First-principles data

1. CS<sub>3</sub>Sc<sub>4</sub> (space group I4/mmm): vdW-DF2 density of electronic states g(E) within roughly 0.4 eV on either side of the Fermi level 0.384 states/eV per atom